compound & symmetry & method & E_f [eV/atom] \\
\hline
orthorhombic Co₂Ni₃Al₄ & Pmmm & PET-OMat-S (machine-learned potential) & -0.12 \\